Calculated properties

According to r²SCAN, (100) cleavage through a layer of interstitial H in Cu [Fm-3m, cubic] (Γ_H = 3.92 nm⁻² (1 per 4 primitive 2D cells), cell charge q = 0, cleaved between atomic planes spaced by 1.79 Å) (remark: not checked against measurements) has a relaxed work of separation (both faces together) of 3.05 J/m².
According to RPBE on rescaled r2SCAN geometries, cleavage fracture on a (0001) plane decorated with Ag_Ru substitutional defects in Ru [P63/mmc, hexagonal] (Γ_Ag = 3.95 nm⁻² (1 per 4 primitive 2D cells), cell charge q = 0, cleaved between atomic planes spaced by 2.13 Å) (remark: not checked against measurements) has a relaxed work of separation (both faces together) of 3.79 J/m².
According to PBEsol on rescaled r2SCAN geometries, cleavage fracture on a (111) plane decorated with Y_Rh substitutional defects in Rh [Fm-3m, cubic] (Γ_Y = 4.0 nm⁻² (1 per 4 primitive 2D cells), cell charge q = 0, cleaved between atomic planes spaced by 2.19 Å) (remark: not checked against measurements; may be of another magnetic state) has a relaxed work of separation (both faces together) of 3.95 J/m².
At the r²SCAN level, brittle cleavage parallel to the (10-11) crystallographic plane of Mg [P63/mmc, hexagonal] (cleaved between atomic layers spaced 2.02 Å apart) (remark: not checked against measurements) shows a relaxed work of separation (both faces together, in the 1×1 cell) of 1.44 J/m², a rigid work of separation (both faces together, unrelaxed) of 1.448 J/m², a peak traction (in rigid separation) of 8.39 GPa, an opening at the peak traction of 0.74 Å and a rigid work of separation per broken bond of 0.24 eV.
According to r²SCAN, cleavage through a sheet of Ge on Ir sites in the (111) plane of Ir [Fm-3m] (3.91 Ge per nm² or 1 per 4 primitive cells of the plane, neutral cell, cut between atomic planes 2.22 Å apart) (remark: not checked against measurements) has a relaxed work of separation (both faces together) of 4.34 J/m².